Computed values

K3HfTa2O9 (space group P-3m1), W substituting for Ta, 1 in 6 / r2SCAN+D3(BJ)-ATM+SOC / D(E) averaged from about 0.4 eV below to about 0.4 eV above EF 0.362 states/eV per atom
AlGaS₂Se (space group Cc, No. 9) / DFT (PBEsol) / volume per atom 24.3 Å3/atom
CsRbCd₂P₂ (space group C2/m, No. 12) / HSE06 hybrid DFT / a 7.675 angstrom / unit cell dimension b 4.432 angstrom / c-axis length 11.19 angstrom / density ρ 4.408 g/cm³ / mean nearest-neighbour (NN) spacing 2.968 angstrom / average distance from Rb to its 12 nearest neighbors 3.715 angstrom
Hg₂Zn₃S₄Se(010) (space group Cm, No. 8), d_slab = 3.9 Å / HSE06 hybrid DFT / mean nearest-neighbour (NN) spacing 2.319 angstrom / film thickness measured between the outermost atomic centers 2.648 angstrom / minimum distance between any two atoms 2.256 angstrom